Formula, Symmetry, Functional, Remark, Formation energy referenced to the Amm2 phases of In6Ga2Te7S and In6Al2Te7S [meV/atom]
ordered In0.75Al0.125Ga0.125Te0.875S0.125, "Cm, no. 8", rVV10, doubtful: it includes the strain energy of another functional's geometry, 0.378